Computed values

Sb diffusion along the (101̄1)[12̄10] symmetric tilt grain boundary in hcp Ru | RPBE (remark: the same calculation in r2SCAN missed its lab check) | energy of the substitutional Sb above the most stable state of Sb there: 0.00 eV | energy of the pair of substitutional Sb and a vacancy on Ru sites above the most stable state of Sb there: 1.27 eV